Calculated properties

ZnSiAsP [No. 24] was studied in G₀W₀@r2SCAN (with r2SCAN's spin-orbit coupling added), where its calculated lowest direct G₀W₀ quasiparticle gap including SOC equals 1.98 eV and its calculated E$_g$,dir − E$_g$ (G0W0+SOC) equals 0.06 eV.